We ran HSE06 on the neutral point defect V$_{Ni}$ (site 1 of 3) in Ni$_{2}$RhTa (Amm2) (32-atom supercell) and found that its D(E) averaged from about 0.4 eV below to about 0.4 eV above E$_{F}$ is 0.279 states/eV per atom.